DFT results

Within r2SCAN+rVV10, the reaction C2F3O2* → CF3* + CO2 at a full inhibitor layer of CF3COOH (bound by CF3COOH → C2O2F3* + ½ H2; 6.1 per nm²) on bare Cu(111) (1.48 nm² cell) (remark: this method missed its lab check on layers' densities and losses; other bonds change too; the gaseous product is hardly bound there) is found to have a ΔE_rxn (adsorbed products) of 2.08 eV.